DFT results

| Crystal | Symmetry | Functional | Electron effective mass [m_e] |
|---|---|---|---|
| YSc2N3 | Cmcm, no. 63 | PBE | 0.37 |